Computed values

Q: What does optB88-vdW//rev-vdW-DF2 give for the reaction MoI2* + H* → MoI* + HI* on Mo(111) (remark: this method puts whole depositions too far uphill)?
A: The reaction energy at infinite separation of the adsorbed species is 2.43 eV.